At the scalar-relativistic PBE0 level, an isolated pair of neutral He and Pb atoms (lowest electronic state found, relative to the separate atoms) (remark: not checked against measurements) shows an energy relative to the separated atoms at R = 0.1 Å of 9940.8 eV, an energy relative to the separated atoms at R = 0.125 Å of 6762.7 eV, an energy relative to the separated atoms at R = 0.15 Å of 4806.2 eV, an energy relative to the separated atoms at R = 0.2 Å of 2676.9 eV, an energy relative to the separated atoms at R = 0.25 Å of 1659.7 eV and an energy relative to the separated atoms at R = 0.3 Å of 1104.4 eV.
According to scalar-relativistic MP2, an isolated system of one neutral manganese atom and one neutral strontium atom (zero of energy at infinitely separated atoms, lowest electronic state obtained) (remark: not checked against measurements; less sure, as one determinant describes the pair poorly; far from CCSD(T), as second order isn't enough) has an energy relative to the separated atoms at R = 1.8 Å of 3.579 eV.
At the scalar-relativistic CCSD(T) level, an isolated system of one neutral technetium atom and one neutral bismuth atom (zero of energy at infinitely separated atoms, lowest electronic state obtained) (remark: not checked against measurements; lacks spin-orbit coupling, which matters here) shows an energy relative to the separated atoms at R = 1.2 Å of 134.4 eV, an energy relative to the separated atoms at R = 1.3 Å of 89.50 eV, an energy relative to the separated atoms at R = 1.4 Å of 59.51 eV, an energy relative to the separated atoms at R = 1.5 Å of 39.95 eV, an energy relative to the separated atoms at R = 1.8 Å of 9.835 eV and an energy relative to the separated atoms at R = 2 Å of 2.491 eV.
At the scalar-relativistic LDA level, an isolated system of one neutral oxygen atom and one neutral technetium atom (zero of energy at infinitely separated atoms, lowest electronic state obtained) (remark: not checked against measurements) shows an energy relative to the separated atoms at R = 0.15 Å of 11241.5 eV, an energy relative to the separated atoms at R = 0.2 Å of 6589.0 eV, an energy relative to the separated atoms at R = 0.25 Å of 4126.3 eV, an energy relative to the separated atoms at R = 0.3 Å of 2689.5 eV, an energy relative to the separated atoms at R = 0.35 Å of 1823.1 eV and an energy relative to the separated atoms at R = 0.4 Å of 1283.0 eV.
According to scalar-relativistic r2SCAN, an isolated system of one neutral cobalt atom and one neutral tellurium atom (zero of energy at infinitely separated atoms, lowest electronic state obtained) (remark: not checked against measurements) has an energy relative to the separated atoms at R = 0.7 Å of 655.2 eV, an energy relative to the separated atoms at R = 0.8 Å of 401.7 eV and an energy relative to the separated atoms at R = 0.9 Å of 253.0 eV.
According to scalar-relativistic CCSD(T), an isolated system of one neutral boron atom and one neutral nitrogen atom (zero of energy at infinitely separated atoms, lowest electronic state obtained) (remark: not checked against measurements) has an energy relative to the separated atoms at R = 0.05 Å of 7371.3 eV, an energy relative to the separated atoms at R = 0.07 Å of 4738.6 eV, an energy relative to the separated atoms at R = 0.1 Å of 2871.6 eV, an energy relative to the separated atoms at R = 0.125 Å of 2046.3 eV, an energy relative to the separated atoms at R = 0.2 Å of 897.1 eV and an energy relative to the separated atoms at R = 0.25 Å of 566.7 eV.
According to scalar-relativistic LDA, an isolated system of one neutral potassium atom and one neutral cadmium atom (zero of energy at infinitely separated atoms, lowest electronic state obtained) (remark: not checked against measurements) has an energy relative to the separated atoms at R = 3.25 Å of -0.189 eV and an energy relative to the separated atoms at R = 3.5 Å of -0.231 eV.
According to scalar-relativistic CCSD(T), an isolated system of one neutral sodium atom and one neutral silicon atom (zero of energy at infinitely separated atoms, lowest electronic state obtained) (remark: not checked against measurements) has an energy relative to the separated atoms at R = 1.4 Å of 9.769 eV, an energy relative to the separated atoms at R = 1.5 Å of 7.133 eV, an energy relative to the separated atoms at R = 1.6 Å of 5.066 eV, an energy relative to the separated atoms at R = 1.8 Å of 2.101 eV, an energy relative to the separated atoms at R = 2 Å of 0.292 eV and an energy relative to the separated atoms at R = 2.2 Å of -0.707 eV.
At the scalar-relativistic LDA level, an isolated system of one neutral hydrogen atom and one neutral niobium atom (zero of energy at infinitely separated atoms, lowest electronic state obtained) (remark: not checked against measurements) shows an energy relative to the separated atoms at R = 0.05 Å of 7833.0 eV, an energy relative to the separated atoms at R = 0.07 Å of 4904.5 eV, an energy relative to the separated atoms at R = 0.1 Å of 2873.8 eV, an energy relative to the separated atoms at R = 0.125 Å of 1996.4 eV, an energy relative to the separated atoms at R = 0.15 Å of 1449.4 eV and an energy relative to the separated atoms at R = 0.2 Å of 841.9 eV.
At the scalar-relativistic CCSD(T) level, an isolated system of one neutral lanthanum atom and one neutral tungsten atom (zero of energy at infinitely separated atoms, lowest electronic state obtained) (remark: not checked against measurements; lacks spin-orbit coupling, which matters here) shows an energy relative to the separated atoms at R = 1.8 Å of 3.911 eV and an energy relative to the separated atoms at R = 2 Å of -1.327 eV.
According to scalar-relativistic PBE0, an isolated system of one neutral sodium atom and one neutral chlorine atom (zero of energy at infinitely separated atoms, lowest electronic state obtained) (remark: not checked against measurements) has an energy relative to the separated atoms at R = 0.4 Å of 905.7 eV, an energy relative to the separated atoms at R = 0.45 Å of 693.7 eV, an energy relative to the separated atoms at R = 0.5 Å of 522.1 eV, an energy relative to the separated atoms at R = 0.6 Å of 291.8 eV, an energy relative to the separated atoms at R = 0.7 Å of 170.6 eV and an energy relative to the separated atoms at R = 0.8 Å of 105.1 eV.
At the scalar-relativistic PBE0 level, an isolated system of one neutral helium atom and one neutral manganese atom (zero of energy at infinitely separated atoms, lowest electronic state obtained) (remark: not checked against measurements) shows an energy relative to the separated atoms at R = 3.25 Å of 0.034 eV.
According to scalar-relativistic LDA, an isolated pair of neutral He and In atoms (lowest electronic state found, relative to the separate atoms) (remark: not checked against measurements) has an energy relative to the separated atoms at R = 1.3 Å of 6.215 eV, an energy relative to the separated atoms at R = 1.4 Å of 4.173 eV, an energy relative to the separated atoms at R = 1.5 Å of 2.827 eV, an energy relative to the separated atoms at R = 1.6 Å of 1.927 eV, an energy relative to the separated atoms at R = 1.8 Å of 0.895 eV and an energy relative to the separated atoms at R = 2 Å of 0.400 eV.
According to scalar-relativistic LDA, an isolated system of one neutral silicon atom and one neutral calcium atom (zero of energy at infinitely separated atoms, lowest electronic state obtained) (remark: not checked against measurements) has an energy relative to the separated atoms at R = 0.15 Å of 9921.1 eV, an energy relative to the separated atoms at R = 0.2 Å of 5687.3 eV, an energy relative to the separated atoms at R = 0.25 Å of 3585.0 eV, an energy relative to the separated atoms at R = 0.3 Å of 2451.9 eV, an energy relative to the separated atoms at R = 0.35 Å of 1744.5 eV and an energy relative to the separated atoms at R = 0.4 Å of 1230.9 eV.
According to scalar-relativistic MP2, an isolated system of one neutral argon atom and one neutral tantalum atom (zero of energy at infinitely separated atoms, lowest electronic state obtained) (remark: not checked against measurements; lacks spin-orbit coupling, which matters here) has an energy relative to the separated atoms at R = 1.6 Å of 12.92 eV, an energy relative to the separated atoms at R = 1.8 Å of 5.923 eV, an energy relative to the separated atoms at R = 2 Å of 2.631 eV, an energy relative to the separated atoms at R = 2.2 Å of 1.219 eV, an energy relative to the separated atoms at R = 2.4 Å of 0.635 eV and an energy relative to the separated atoms at R = 2.6 Å of 0.373 eV.
At the scalar-relativistic PBE0 level, an isolated pair of neutral Ge and Se atoms (lowest electronic state found, relative to the separate atoms) (remark: not checked against measurements) shows an energy relative to the separated atoms at R = 2 Å of -4.804 eV.